Computed values

According to r2SCAN on r2SCAN+rVV10 geometries, one Ne atom in amorphous phase of Al3O3N (remark: not checked against measurements; a learned potential made the glass; in some cells the top is approximate, as no saddle converged, or what the saddle joins is unconfirmed, or the barrier is only a lower bound for its path) has a median percolation barrier for permeation through 5 glass cells, each measured from the free gas of 3.10 eV and a median percolation barrier for diffusion through 5 glass cells, each measured from its deepest site of 2.40 eV.
According to r2SCAN+rVV10, adsorbed Mn cluster of size n = 2 on Si(111) whose top Si atoms each carry one H (lowest form found, including any reaction with the surface) (remark: this method missed its lab check; it reacts with the surface, and a lower structure may well be missing; its magnetic state differs between methods) has a binding energy per atom relative to free atoms (positive = bound) of 1.71 eV.
According to r2SCAN+rVV10, fluorinated anatase TiO2(001), with 4.7 terminal F per nm², after replacing 2.3 O per nm² by 2 F each (1.28 nm² cell) (remark: a rebuilt layer, which a real surface needn't reach; from a provisional projection) has a mean F-Ti ICOHP for added F bonded to 2 Ti of -3.27 eV and an average covalent bond order ICOBI between F and Ti for newly added F bonded to 2 Ti of 0.39.
According to DFT-r2SCAN, an O atom (bonded to 1 Ga and 3 Zn; 2.43 Å from the defect) at an O vacancy holding one H (charge -1; as H on metal; the missing O was bonded to 2 In and 2 Zn; nearest metals In at 2.0 Å, Zn at 2.0 Å, In at 2.1 Å, Zn at 2.3 Å and Ga at 3.4 Å) in amorphous mixed oxide of indium, gallium and zinc in the atomic proportions 2:1:2 (remark: not checked against measurements; a learned potential made the glass; it may ionize in a larger cell; metals trap two of the electrons, and in HSE06 such forms are almost never as stable as charge +1; without the cell's charged background, about 0.2 eV higher per unit of positive charge; with the core hole its sign may differ) has an initial-state O 1s core-level shift (CLS) from the mean O binding energy in the defect-free film of 0.39 eV and a defect-induced initial-state shift in the O 1s binding energy of the same atom of -0.20 eV.
According to HISS, a silicon–vacancy defect pair (Si_As–V_Ga) in zinc-blende GaAs (F-43m) (net spin 0 μB at charge -2 and 1 μB at charge -3) (remark: the pair isn't bound at some charges; such values missed their lab check) has a relaxation energy in charge state -2, from the equilibrium geometry of charge state -3 of 0.19 eV, a mean number of phonons emitted (Huang–Rhys factor) on relaxing in charge state -2 from the charge -3 geometry of 10, an effective phonon energy at charge -2, -2/-3 configuration coordinate of 18 meV, a relaxation energy in charge state -3, from the equilibrium geometry of charge state -2 of 0.20 eV, a mean number of phonons emitted (Huang–Rhys factor) on relaxing in charge state -3 from the charge -2 geometry of 11 and an effective phonon energy at charge -3, -2/-3 configuration coordinate of 17 meV.
At the LAK ΔSCF on r2SCAN geometries level, the O atom (of those within 4 Å) whose 1s level changes most at an O vacancy (charge 0) in amorphous indium-gallium oxide (1:2 In:Ga) (remark: not checked against measurements; a learned potential made the glass; some sites may ionize in a larger cell; some sites include a lasting rearrangement of the glass) shows an O 1s core-level binding energy shift relative to the O average in the defect-free film, averaged over the 3 sites bonded to 2 In and 2 Ga of -0.04 eV and an O 1s core-level binding energy shift relative to the O average in the defect-free film, averaged over the 14 sites bonded to 1 In and 2 Ga of 0.03 eV.
At the harmonic transition-state theory on optB88-vdW//rev-vdW-DF2 level, the reaction CoCl2* → CoCl* + Cl* on Al/Co-terminated CoAl(110) precovered with 17.6 Co per nm² (0.91 nm² cell) (remark: the same calculation in rev-vdW-DF2 missed its lab check on clean surfaces' barriers; an adsorbed state may be short-lived; the barrier may be too high, as the path starts above the reactants' lowest state) shows a log10 k_b (s⁻¹ per site, unit coverages) at 300 °C of 8.1.
At the LAK on r2SCAN geometries level, a Zn atom (bonded to 4 O; 2.44 Å from the defect) at an O vacancy holding one H (charge -1; as H on metal; the missing O was bonded to 1 Ga and 3 Zn; nearest metals Zn at 1.3 Å, Ga at 1.7 Å, Zn at 2.0 Å, Zn at 2.1 Å and Zn at 3.2 Å) in amorphous gallium-zinc oxide (1:2 Ga:Zn) (remark: such values missed their lab check; a learned potential made the glass; it may ionize in a larger cell; metals trap two of the electrons, and in HSE06 such forms are almost never as stable as charge +1; the sign means little, as η is near 1) shows a ⁶⁷Zn quadrupolar coupling constant C_Q of -29.2 MHz.
At the RPBE//rev-vdW-DF2 level, the reaction CCF3* → CCF2* + F* on Rh(100) (remark: not checked against measurements) shows a reaction energy with each species adsorbed separately of 0.22 eV.
At the PBE0-D3(BJ)/SMD//B3LYP-D4 level, the aqueous oxidation of the Si-Si bond of SiH(OH)-SiH2 in the ring SiH(OH)(SiH2)3 (a cluster model of amorphous silicon) by H2O2 (3 further explicit waters, etchant at 1 mol/L, an alternative to the lowest path found, one-step oxidation) (remark: this method missed its lab check) shows a Gibbs energy of activation at 25 °C taken as the largest increase from the reactants or any preceding minimum of 67.3 kJ/mol.
According to DFT-r2SCAN, Ru2Al3 (I4/mmm) has an E_f of -0.77 eV/atom.
According to RPBE//rev-vdW-DF2, the reaction Co(iPr-dad)2* → Co(CH3CH(CH3)NCHCNCH(CH3)CH3)(iPr-dad)* + H* on Si-terminated CoSi2(111) precovered with 4.0 I per nm² (1.49 nm² cell, iPr-dad: 1,4-diisopropyl-1,4-diazabutadiene) (remark: the reactant is unbound in this method, so this means little) has an activation barrier relative to the adsorbed reactant of 1.73 eV.
According to RPBE-D3(0) on r2SCAN+rVV10 geometries, one Br atom on free-standing graphene with a six-atom hole (one ring) whose 6 rim atoms are replaced by O (remark: barely checked against measurements) has an energy relative to an adatom on the pristine sheet, at its deepest site of -0.11 eV.
At the HSE06 on r2SCAN geometries level, an In atom (neighbours O at 2.09, 2.11, 2.21, 2.23, 2.30 and 2.42 Å; nearest metal In at 3.06 Å; 4.39 Å from the defect) at an O vacancy holding one H (charge 0; as H on metal; the missing O was bonded to 4 In; nearest metals In at 2.4 Å, In at 2.5 Å, In at 2.5 Å, In at 2.5 Å and In at 2.6 Å) in In2O3 (amorphous) (remark: a learned potential made the glass; it may ionize in a larger cell; this form is never the stable one in HSE06) shows a spin-up minus spin-down s-electron count in the atomic PAW sphere of 0.003 electrons, a n_p↑ − n_p↓ within the atomic PAW sphere of 0.002 electrons and a d-projected spin population within the atomic PAW sphere of 0.001 electrons.
At the DFT (LDA) level, polar orthorhombic Hf0.5Zr0.5O2 (space group 29) with cation-site Lu at 6.25% and compensating O vacancies on 1.56% of the O sublattice ((001) film at +2% biaxial strain, one quasi-random Hf15Zr15Lu2O63 cell, uniform polarization reversal with the polar and spacer layers swapping roles) (remark: the same calculation in r2SCAN+rVV10 missed its lab check; real films switch at far lower fields) shows an intrinsic coercive field from the maximum slope of the switching path, forward of 26.4 MV/cm and an intrinsic switching field from the maximum slope of the energy path, backward of 28.9 MV/cm.
According to r2SCAN+rVV10, the etch step (*O)3Si(OH) + HCl(g) → (*O)3SiCl + H2O(g) (HCl replacing OH) on a-SiO2 (1.4 free OH nm⁻²) (at the Si that starts bonded to O at 1.62, O at 1.64, O at 1.64 and O at 1.66 Å, whose 1.62 Å bond breaks, 1.45 nm² cell) (remark: this method missed its lab check on barriers; one patch of a glass that a learned potential made; one site of one small amorphous model; other bonds change too; the surface is metastable, as it has a lower form) has an activation energy from the adsorbed state of 1.26 eV and an overall energy barrier (largest increase from any state to a subsequent one, including desorption) of 1.26 eV.
According to r2SCAN+rVV10, the reaction Ge-H* + AlMe3 → Ge-Me* + AlHMe2 (ligand's swap with surface hydrogen) on H-terminated Ge(100)-(2×1) with one H per dimer atom (1.28 nm² cell) has a zero-point correction to E_a from the adsorbed state of 0.02 eV, a zero-point correction to E_TS, with the separated reactants as the zero of energy of 0.07 eV, a change in the pre-reaction adsorption energy on including ZPE of 0.05 eV and a zero-point vibrational contribution to the energy of reaction, from isolated reactants to isolated products of 0.01 eV.
According to TASK on r2SCAN geometries, MgZnO2:Ce (Pmc2₁, No. 26) with Ce substituting for 3.12% of the Mg (6.6×10²⁰ cm⁻³) (ordered alloy, periodic array of neutral dopants, at the undoped r2SCAN lattice, no spin-orbit coupling) (remark: not checked against measurements) has a mean energy of the second-lowest majority-spin Ce f level in the conduction band (above the valence band edge) of 4.49 eV, a bottom of the second-lowest majority-spin Ce f level in the conduction band (above the valence band edge) of 4.35 eV, a top of the second-lowest majority-spin Ce f level in the conduction band (above the valence band edge) of 4.53 eV, a filling of the second-lowest majority-spin Ce f level in the conduction band of 4.0 % and a share on Ce of the second-lowest majority-spin Ce f level in the conduction band of 52 %.
According to LAK with a full core hole on r2SCAN geometries, an O atom (neighbours Zn at 2.00 Å (which has 4 O), In at 2.14 Å (5 O), In at 2.19 Å (5 O), In at 2.23 Å (7 O)) in amorphous indium-zinc oxide (5:1 In:Zn) (defect-free, quenched sample 3, 1 eV broadening, energy scale calibrated to ZnO's measured peak) (remark: not checked against measurements; a learned potential made the glass) has a peak absorption cross section at the oxygen K edge (1st peak out of 3) of 1.07 Mb, a σ_peak (O K-edge, 2nd of 3 peaks) of 0.79 Mb and an O K-edge absorption cross section at the 3rd of 3 peaks of 0.41 Mb.
According to r2SCAN-D4//ωB97X-D3(BJ), the gas-phase reaction Rh(hfac)(CO)2 + SiH2Cl2 → RhH(SiHCl2)(hfac)(CO)2 (hfac: hexafluoroacetylacetonate) (remark: the same calculation in ωB97M-V missed its lab check on transition metals' reaction enthalpies) has a heat of reaction ΔH at 298 K of -16.0 kJ/mol.
At the r2SCAN+rVV10//rev-vdW-DF2 level, the reaction SiH2Cl2* → SiHCl2* + H* on Si-terminated tetragonal WSi2(112) precovered with 12.9 O per nm² (1.24 nm² cell) (remark: the same calculation in rev-vdW-DF2 missed its lab check on clean surfaces' barriers; the barrier may be too high, as the path starts above the reactants' lowest state; the surface itself rearranges; the layer rearranges into a higher form than its reference, and a lower one may exist; may include a further rebuilding of the surface) shows an energy of the activated complex relative to the reactant in the gas phase of 1.44 eV and a change in transition-state energy from the clean surface, with both energies relative to the gas of 1.53 eV.
According to LAK on r2SCAN+rVV10 geometries, 2H-MoS2 (P63/mmc) with Sb on 6.25% of the S sites (2.3×10²¹ cm⁻³) (bulk layered crystal, periodic array of neutral dopants, at the undoped r2SCAN+rVV10 lattice, no spin-orbit coupling) (remark: not checked against measurements; its carriers are neither clearly free nor bound) has a height of the K conduction valley above the conduction band minimum, undoped host of 0.039 eV.
According to RPBE//r2SCAN+rVV10, the etch step *SbH2 + *SbH → *Sb + SbH3(g) (SbH3 forming from SbH2 and a neighbouring SbH; once the site has reacted with 3 HBr) on clean (110) facet of GaSb (1.58 nm² cell) (remark: not checked against measurements; a better way to the gas may need less; a higher saddle may lie on the way; includes a rearrangement after desorption; other bonds change too; the initial surface may have a lower form; the path doesn't form the gaseous product) has an overall energy barrier (largest increase from any state to a subsequent one, including desorption) of 1.28 eV.
According to harmonic transition-state theory on RPBE//rev-vdW-DF2, the reaction Ir(C2H4)2(acac)* → Ir(CH3C(O)CC(CH3)O)(C2H4)2* + H* on Ir(111) precovered with 5.6 CO per nm² (1.61 nm² cell, acac: acetylacetonate) (remark: the barrier may be too high, as the path starts above the reactants' lowest state; may be too fast, as any rise to the separated fragments isn't counted; the reactant is unbound in this method, so this means little) has a base-10 logarithm of the forward reaction rate constant in s⁻¹ at 200 °C of 1.6, a base-10 logarithm of the forward reaction rate constant in s⁻¹ at 300 °C of 3.4 and a base-10 logarithm of the forward reaction rate constant in s⁻¹ at 400 °C of 4.8.